Calculated properties

According to LAK on r2SCAN geometries, an In atom (bonded to 5 O; to 6 O without the defect; 2.55 Å from the defect) at an O vacancy holding one H (charge -1; as H on metal; the missing O was bonded to 3 In and 1 Ga; nearest metals In at 2.0 Å, Ga at 2.1 Å, In at 2.5 Å, In at 3.3 Å and In at 3.6 Å) in amorphous In-Ga-O with In:Ga = 3:1 (remark: such values missed their lab check, which had only other elements; a learned potential made the glass; it may ionize in a larger cell; metals trap two of the electrons, and in HSE06 such forms are almost never as stable as charge +1; includes a lasting rearrangement of the glass) has a C_Q (e²qQ/h) of ¹¹⁵In of 203 MHz.
At the r²SCAN level, an In atom (with a share of the trapped electrons; neighbours O at 2.16, 2.21, 2.33, 2.34 and 2.46 Å; nearest metal In at 2.84 Å; 3.48 Å from the defect) at interstitial H (charge -1; as a hydroxyl; nearest metals Zn at 2.5 Å, Zn at 2.6 Å, Zn at 2.6 Å, In at 2.9 Å and In at 2.9 Å) in amorphous 5:1:3 indium-gallium-zinc oxide (remark: such values missed their lab check, which had only other elements; a learned potential made the glass; metals trap two of the electrons, and in HSE06 such forms are almost never as stable as charge +1; includes a lasting rearrangement of the glass) shows a C_Q (e²qQ/h) of ¹¹⁵In of 233 MHz and an asymmetry parameter η of the electric field gradient tensor of 0.59.
According to r²SCAN, an In atom (bonded to 5 O; 3.75 Å from the defect) at an O vacancy holding one H (charge -1; as H on metal; the missing O was bonded to 2 Ga and 1 Zn; nearest metals Ga at 1.7 Å, Ga at 1.8 Å, Zn at 3.1 Å, Zn at 3.3 Å and In at 3.4 Å) in low-density non-crystalline InGaZnO4 (mass density 5.24 g/cm³) (remark: such values missed their lab check, which had only other elements; a learned potential made the glass; metals trap two of the electrons, and in HSE06 such forms are almost never as stable as charge +1) has a C_Q (e²qQ/h) of ¹¹⁵In of 92 MHz and an asymmetry parameter η of the electric field gradient tensor of 0.17.
At the LAK on r2SCAN geometries level, an In atom (bonded to 5 O; 2.97 Å from the defect) at interstitial H (charge +1; as a hydroxyl; nearest metals Zn at 2.5 Å, In at 2.7 Å, Zn at 2.7 Å, In at 2.8 Å and Zn at 2.8 Å) in amorphous 3:1:1 indium-gallium-zinc oxide (remark: such values missed their lab check, which had only other elements; a learned potential made the glass) shows a C_Q (e²qQ/h) of ¹¹⁵In of 248 MHz.
According to LAK on r2SCAN geometries, an In atom (bonded to 5 O; to 6 O without the defect; 2.33 Å from the defect) at an O vacancy (charge 0; the missing O was bonded to 3 In; nearest metals In at 2.0 Å, In at 2.1 Å, In at 2.3 Å, In at 2.9 Å and Zn at 3.2 Å) in amorphous 10:1:1 indium-gallium-zinc oxide (remark: such values missed their lab check, which had only other elements; a learned potential made the glass; it may ionize in a larger cell) has a C_Q (e²qQ/h) of ¹¹⁵In of -222 MHz.
According to HSE06 on r2SCAN geometries, an In atom (bonded to 5 O and 1 H; to 5 O without the defect; 2.13 Å from the defect) at interstitial H (charge -1; as H on metal; nearest metals Ga at 1.7 Å, In at 2.1 Å, In at 2.4 Å, Zn at 2.8 Å and In at 3.0 Å) in amorphous 1:2:1 indium-gallium-zinc oxide (remark: such values missed their lab check, which had only other elements; a learned potential made the glass; usually not the lowest form at this charge; includes a lasting rearrangement of the glass; the sign means little, as η is near 1) has a C_Q (e²qQ/h) of ¹¹⁵In of -229 MHz.
According to r²SCAN, an In atom (bonded to 5 O; 3.87 Å from the defect) at an O vacancy holding one H (charge +1; as H on metal; the missing O was bonded to 2 In and 2 Zn; nearest metals Zn at 1.8 Å, Zn at 1.9 Å, In at 2.0 Å, In at 2.6 Å and In at 3.7 Å) in amorphous 4:2:3 indium-gallium-zinc oxide (remark: such values missed their lab check, which had only other elements; a learned potential made the glass) has a C_Q (e²qQ/h) of ¹¹⁵In of 217 MHz and an asymmetry parameter η of the electric field gradient tensor of 0.43.
At the HSE06 on r2SCAN geometries level, an In atom (bonded to 6 O; 3.08 Å from the defect) at an O vacancy holding one H (charge +1; as H on metal; the missing O was bonded to 1 In and 2 Ga; nearest metals Ga at 2.1 Å, Ga at 2.5 Å, In at 3.1 Å, Ga at 3.2 Å and Ga at 3.6 Å) in amorphous In-Ga-O with In:Ga = 2:1 (remark: such values missed their lab check, which had only other elements; a learned potential made the glass) shows a C_Q (e²qQ/h) of ¹¹⁵In of 284 MHz.
According to HSE06 on r2SCAN geometries, an In atom (neighbours O at 2.11, 2.19, 2.24, 2.26 and 2.27 Å; H at 1.86 Å; nearest metal In at 3.26 Å; 1.86 Å from the defect) at interstitial H (charge -1; as H on metal; nearest metals In at 1.9 Å, In at 2.0 Å, Zn at 3.1 Å, Zn at 3.3 Å and Zn at 3.5 Å) in amorphous 2:1:2 indium-gallium-zinc oxide (remark: such values missed their lab check, which had only other elements; a learned potential made the glass; usually not the lowest form at this charge; includes a lasting rearrangement of the glass; the sign means little, as η is near 1) has a C_Q (e²qQ/h) of ¹¹⁵In of 124 MHz and an asymmetry parameter η of the electric field gradient tensor of 0.91.
According to r²SCAN, an In atom (bonded to 7 O; 3.72 Å from the defect) at an O vacancy (charge 0; the missing O was bonded to 3 In; nearest metals In at 1.8 Å, In at 1.8 Å, In at 2.5 Å, In at 3.4 Å and In at 3.7 Å) in In2O3 in the amorphous state (remark: such values missed their lab check, which had only other elements; a learned potential made the glass) has a C_Q (e²qQ/h) of ¹¹⁵In of -86 MHz and an asymmetry parameter η of the electric field gradient tensor of 0.56.
At the HSE06 on r2SCAN geometries level, an In atom (bonded to 7 O; 3.31 Å from the defect) at interstitial H (charge -1; as H on metal; nearest metals Ga at 1.7 Å, In at 2.0 Å, Ga at 2.7 Å, In at 3.3 Å and In at 3.3 Å) in amorphous In-Ga-O with In:Ga = 1:1 (remark: such values missed their lab check, which had only other elements; a learned potential made the glass; usually not the lowest form at this charge) shows a C_Q (e²qQ/h) of ¹¹⁵In of -169 MHz.
According to LAK on r2SCAN geometries, an In atom (bonded to 5 O; 2.85 Å from the defect) at interstitial H (charge -1; as a hydroxyl; nearest metals In at 2.5 Å, In at 2.6 Å, Zn at 2.6 Å, Zn at 2.8 Å and In at 2.9 Å) in amorphous 1:1:2 indium-gallium-zinc oxide (remark: such values missed their lab check, which had only other elements; a learned potential made the glass; metals trap two of the electrons, and in HSE06 such forms are almost never as stable as charge +1) has a C_Q (e²qQ/h) of ¹¹⁵In of -338 MHz.
At the r²SCAN level, an In atom (bonded to 6 O; 3.91 Å from the defect) at an O vacancy holding one H (charge -1; as H on metal; the missing O was bonded to 2 In and 1 Ga; nearest metals In at 1.9 Å, Ga at 2.1 Å, In at 2.3 Å, Zn at 2.7 Å and Zn at 3.2 Å) in amorphous 2:1:1 indium-gallium-zinc oxide (remark: such values missed their lab check, which had only other elements; a learned potential made the glass; it may ionize in a larger cell; metals trap two of the electrons, and in HSE06 such forms are almost never as stable as charge +1) shows a C_Q (e²qQ/h) of ¹¹⁵In of -196 MHz and an asymmetry parameter η of the electric field gradient tensor of 0.59.
At the HSE06 on r2SCAN geometries level, an In atom (bonded to 5 O at 2.05 to 2.19 Å) (the higher in coupling of 2 such) in amorphous In-Ga-Zn oxide (In:Ga:Zn = 4:1:1) (defect-free, quenched sample 4) (remark: such values missed their lab check, which had only other elements; a learned potential made the glass) shows a C_Q (e²qQ/h) of ¹¹⁵In of 114 MHz.
At the LAK on r2SCAN geometries level, an In atom (bonded to 6 O; 2.63 Å from the defect) at interstitial H (charge +1; as a hydroxyl; nearest metals In at 2.6 Å, In at 2.6 Å, In at 2.7 Å, In at 2.8 Å and Zn at 3.5 Å) in amorphous 5:1:6 indium-gallium-zinc oxide (remark: such values missed their lab check, which had only other elements; a learned potential made the glass; includes a lasting rearrangement of the glass) shows a C_Q (e²qQ/h) of ¹¹⁵In of -193 MHz.
At the LAK on r2SCAN geometries level, an In atom (bonded to 6 O; 3.84 Å from the defect) at an O vacancy (charge +2; the missing O was bonded to 1 In, 1 Ga and 2 Zn; nearest metals Ga at 1.9 Å, In at 2.4 Å, Zn at 2.4 Å, Zn at 2.9 Å and Zn at 3.0 Å) in amorphous 3:1:2 indium-gallium-zinc oxide (remark: such values missed their lab check, which had only other elements; a learned potential made the glass; includes a lasting rearrangement of the glass) shows a C_Q (e²qQ/h) of ¹¹⁵In of -354 MHz.
According to r²SCAN, an In atom (bonded to 6 O at 2.08 to 2.35 Å) in amorphous In-Ga-Zn oxide (In:Ga:Zn = 2:2:1) (defect-free, quenched sample 2) (remark: such values missed their lab check, which had only other elements; a learned potential made the glass; the sign means little, as η is near 1) has a C_Q (e²qQ/h) of ¹¹⁵In of -187 MHz and an asymmetry parameter η of the electric field gradient tensor of 0.90.
According to r²SCAN, an In atom (bonded to 6 O; 3.50 Å from the defect) at an O vacancy (charge +2; the missing O was bonded to 1 In, 1 Ga and 1 Zn; nearest metals In at 2.3 Å, Zn at 2.5 Å, Ga at 2.7 Å, In at 3.4 Å and In at 3.5 Å) in amorphous In-Ga-Zn oxide (In:Ga:Zn = 1:1:4) (remark: such values missed their lab check, which had only other elements; a learned potential made the glass) has a C_Q (e²qQ/h) of ¹¹⁵In of 105 MHz and an asymmetry parameter η of the electric field gradient tensor of 0.41.
At the r²SCAN level, an In atom (bonded to 5 O; to 6 O without the defect; 2.44 Å from the defect) at an O vacancy holding one H (charge +1; as H on metal; the missing O was bonded to 1 In and 3 Zn; nearest metals Zn at 1.9 Å, Zn at 2.0 Å, Zn at 2.2 Å, In at 2.4 Å and Zn at 3.0 Å) in amorphous In-Zn-O with In:Zn = 1:1 (remark: such values missed their lab check, which had only other elements; a learned potential made the glass) shows a C_Q (e²qQ/h) of ¹¹⁵In of 189 MHz and an asymmetry parameter η of the electric field gradient tensor of 0.69.
According to r²SCAN, an In atom (bonded to 6 O at 2.09 to 2.33 Å) in amorphous In-Zn-O with In:Zn = 2:1 (pristine structure from quench run 2) (remark: such values missed their lab check, which had only other elements; a learned potential made the glass) has a C_Q (e²qQ/h) of ¹¹⁵In of -125 MHz and an asymmetry parameter η of the electric field gradient tensor of 0.59.
According to HSE06 on r2SCAN geometries, an In atom (neighbours O at 2.01, 2.14, 2.20 and 2.22 Å; H at 1.85 Å; nearest metal Ga at 2.86 Å; 1.85 Å from the defect) at an O vacancy holding one H (charge +1; as H on metal; the missing O was bonded to 3 In and 1 Ga; nearest metals In at 1.9 Å, In at 2.2 Å, In at 2.6 Å, Ga at 2.7 Å and In at 3.8 Å) in amorphous 3:2:1 indium-gallium-zinc oxide (remark: such values missed their lab check, which had only other elements; a learned potential made the glass) has a C_Q (e²qQ/h) of ¹¹⁵In of 150 MHz and an asymmetry parameter η of the electric field gradient tensor of 0.65.
At the LAK on r2SCAN geometries level, an In atom (bonded to 5 O and 1 H; to 5 O without the defect; 2.23 Å from the defect) at an O vacancy holding two H (charge +2; as one H on metal and a hydroxyl; the missing O was bonded to 2 In and 1 Ga; nearest metals Ga at 1.9 Å, In at 2.1 Å, In at 2.2 Å, Ga at 3.2 Å and Ga at 3.2 Å) in amorphous 1:3:2 indium-gallium-zinc oxide (remark: such values missed their lab check, which had only other elements; a learned potential made the glass) shows a C_Q (e²qQ/h) of ¹¹⁵In of 378 MHz.